First-principles data

insertion SiH3N(CH3)2(g) + SiH2(g) → CH3N(CH3)SiH2SiH3(g) by PW6B95-D3(BJ)//ωB97X-D3(BJ) -> ΔH_rxn at 298 K -229.2 kJ mol⁻¹
gas-phase reaction Cu(NEtMe) → Cu(NHMe) + C2H4 by ωB97M-V//PBE0-D3(BJ) (remark: not checked against measurements) -> enthalpy of reaction at 298 K 80.0 kJ mol⁻¹, ΔrG (298 K, 1 bar) 32 kJ mol⁻¹, ΔrG (500 K, 1 bar) -1 kJ mol⁻¹, ΔrG (700 K, 1 bar) -34 kJ mol⁻¹
gas-phase reaction SbH2(NEtMe) → SbH3 + MeN=CHMe by r²SCAN-D4//PBE0-D3(BJ) (remark: not checked against measurements) -> enthalpy of reaction at 298 K 49.9 kJ mol⁻¹
gas-phase reaction SiHCl3 + HF → SiHFCl2 + HCl by ωB97M(2)//PBE0-D3(BJ) -> enthalpy of reaction at 298 K -49.9 kJ mol⁻¹
the gas-phase reaction CoCp2 → CoCp + Cp by CCSD(T)//PBE0-D3(BJ) (remark: not checked against measurements; a large T1 diagnostic; a ground state's spin is unsure) -> enthalpy of reaction at 298 K 419.3 kJ mol⁻¹
gas-phase reaction CH3C(CH3)2CH3 → CH3C(CH3)CH3 + CH3 by rev-vdW-DF2//PBE0-D3(BJ) -> enthalpy of reaction at 298 K 349.4 kJ mol⁻¹
gas-phase reaction SiH2(NEt2)2 → SiH2(NHEt)(NEt2) + C2H4 by CCSD(T)//PBE0-D3(BJ) (remark: not checked against measurements) -> enthalpy of reaction at 298 K 70.6 kJ mol⁻¹
metathesis reaction TiI4 + BCl3 → TiClI3 + BCl2I in the gas phase by ωB97M-V//ωB97X-D3(BJ) (remark: not checked against measurements) -> ΔH_rxn at 298 K 16.3 kJ mol⁻¹, ΔGr at 1 bar and 100 °C 5.6 kJ mol⁻¹, ΔGr at 1 bar and 200 °C 2.4 kJ mol⁻¹, ΔGr at 1 bar and 300 °C -0.9 kJ mol⁻¹, ΔGr at 1 bar and 400 °C -4.3 kJ mol⁻¹
gas-phase reaction Sn(NEtMe)2 → Sn(NHMe)(NEtMe) + C2H4 by ωB97M-V//PBE0-D3(BJ) (remark: not checked against measurements) -> enthalpy of reaction at 298 K 70.2 kJ mol⁻¹, ΔrG (298 K, 1 bar) 17 kJ mol⁻¹, ΔrG (500 K, 1 bar) -20 kJ mol⁻¹, ΔrG (700 K, 1 bar) -57 kJ mol⁻¹
metathesis reaction TiBr4 + SiH2I2 → TiBr3I + SiH2BrI in the gas phase by ωB97M-V//ωB97X-D3(BJ) (remark: not checked against measurements) -> ΔH_rxn at 298 K 2.0 kJ mol⁻¹, ΔGr at 1 bar and 100 °C -3.9 kJ mol⁻¹, ΔGr at 1 bar and 200 °C -5.4 kJ mol⁻¹, ΔGr at 1 bar and 300 °C -6.8 kJ mol⁻¹, ΔGr at 1 bar and 400 °C -8.3 kJ mol⁻¹
gas-phase reaction Co(iPr-amd)2 → Co(iPr-amd)(CH3) + CH3CH(CH3)NCNCH(CH3)CH3, iPr-amd: N,N'-diisopropylacetamidinate by r²SCAN+rVV10//PBE0-D3(BJ) (remark: not checked against measurements) -> enthalpy of reaction at 298 K 235.0 kJ mol⁻¹
gas-phase reaction CH3C(CH3)C(CH3)CH3 → CH3C(CH2)C(CH3)CH3 + H by ωB97M(2)//PBE0-D3(BJ) (remark: not checked against measurements) -> enthalpy of reaction at 298 K 360.3 kJ mol⁻¹